Computed values

## InGaAl2Sb4 (space group P-4m2)
AM05 results
formation energy per atom: -0.10 eV/atom

## tetragonal SnMgO2 (space group P4mm, no. 99)
LDA results
formation energy per atom: -1.82 eV/atom